formula; case; method; remark; result
O_i near the SiO2/4H-SiC interface, polar (0001) and (000-1) faces; 2.0 Å into the amorphous SiO2 from interface 2, the C face, (000-1), of 4H-SiC against SiO2, bonded to 1 O + 1 Si at charge 0, bonded to 2 Si at charge -2, Fermi level at the VBM of 4H-SiC, against O2 molecules; r²SCAN; "one site in one model; its rebonding leaves an atom further out short of a bond; not converged with the cell's size; its depth differs with its charge; not checked against measurements"; ΔE_f, charge state -2 3.62 eV
CH3CHOH on Rh(111) with 3.0 preadsorbed CH2CHCH2 per nm²; A = 1.01 nm²; RPBE//rev-vdW-DF2; the same calculation in rev-vdW-DF2 missed its lab check on clean surfaces; "reaction energy to form it from the gases CH4, H2O and H2 3.19 eV; weakening of adsorption relative to the clean surface (positive if weaker) 0.72 eV"
SiH2CH3 adsorbed on Ru/Si-terminated CsCl-type RuSi(110) precovered with 8.2 CH3 per nm²; A = 0.97 nm²; rev-vdW-DF2; "this method missed its lab check on clean surfaces; the surface itself rearranges; the layer rearranges into a higher form than its reference, and a lower one may exist"; "reaction energy to form it from the gases CH4, SiH4 and H2 -0.20 eV; weakening of adsorption relative to the clean surface (positive if weaker) 0.96 eV"
CHCHCHCHCH* on Al-terminated Ni2Al3(10-11); -; r²SCAN+rVV10//rev-vdW-DF2; the same calculation in rev-vdW-DF2 missed its lab check; formation energy relative to CH4(g) and H2(g) 5.10 eV
SiH3 adsorbed on Si-terminated tetragonal WSi2(112) precovered with 12.9 O per nm²; 1.24 nm² cell; rev-vdW-DF2; "this method missed its lab check on clean surfaces; the surface itself rearranges; may include a further rebuilding of the surface"; formation energy relative to SiH4(g) and H2(g) -0.21 eV
HCO adsorbed on Mo(110) precovered with 1.1 PhMe per nm²; A = 1.75 nm²; r²SCAN+rVV10//rev-vdW-DF2; the same calculation in rev-vdW-DF2 missed its lab check on clean surfaces; reaction energy to form it from the gases CH4, H2O and H2 0.23 eV
Ge on Al's site near the interface of amorphous Al2O3 on amorphous InGaZnO4; 0.5 Å into the amorphous Al2O3 from interface 2, at a site bonded to 4 O, Fermi level at the VBM of amorphous InGaZnO4, against Ge and fcc Al; HISS; "one site in one model; a hybrid's energy for a metal is a doubtful reference; not checked against measurements"; ΔE_f, charge state +1 0.99 eV
CH3C(O)CHC(CH2)O adsorbed on Si-terminated PtSi(011) (b < a < c) precovered with 15.8 Si nm⁻²; A = 1.58 nm²; optB88-vdW//rev-vdW-DF2; "the same calculation in rev-vdW-DF2 missed its lab check on clean surfaces; the surface itself rearranges; the layer rearranges into a higher form than its reference, and a lower one may exist; the search may have missed a lower arrangement of the layer"; "reaction energy to form it from the gases CH4, H2O and H2 3.33 eV; weakening of adsorption relative to the clean surface (positive if weaker) 0.10 eV"